DFT results

formula & system & functional & remark & segregation energy from the same defect in bulk Si (negative if bound) [eV] \\
\hline
diffusion of the pair of substitutional As and a vacancy on Si sites along the Σ5 (210)[001] symmetric tilt grain boundary in diamond-cubic Si & net charge 0 e & DFT-PBEsol & not checked against measurements & -0.98 \\